Calculations on solid Ti(C5Me5)(C3H3N2)Cl2 (C3H3N2 has SMILES c1cn[n-]c1) (P21/c molecular crystal with 4 formula units in the primitive unit cell) with rev-vdW-DF2 yield a shortest intermolecular d(Ti···C) of 4.34 angstrom.